## hexagonal MgCo6P4 (space group P-6m2)
r2SCAN results
energy of formation: -0.54 eV/atom

## orthorhombic NdCrO3 (space group Pnma)
r2SCAN+U results
energy of formation: -3.16 eV/atom

## cubic La3Ga (space group Pm-3m)
r2SCAN results
energy of formation: -0.31 eV/atom

## cubic In32BP31 (space group P-43m)
r2SCAN+rVV10 results
energy of formation: -0.29 eV/atom

## tetragonal BaCu2As2 (space group I4/mmm)
r2SCAN results
energy of formation: -0.61 eV/atom

## Ce3In4Ge (space group I4/mcm)
r2SCAN+rVV10 results
energy of formation: -0.64 eV/atom

## cubic TiNb4Mo3 (space group Im-3m)
r2SCAN results
energy of formation: -0.07 eV/atom

## monoclinic Ho5S7 (space group C2/m)
r2SCAN results
energy of formation: -2.40 eV/atom